Simulation summary

Cs2GeP2 (Ibam, no. 72), -3.6% equibiaxial strain in (100) by DFT (r2SCAN) (remark: without LO-TO splitting) => highest optical phonon frequency at Γ 374 cm⁻¹
FeGa5La (P4/mmm, no. 123) by DFT (PBEsol) (remark: not the ground state; doubtful) => volume 18.2 Å³ per atom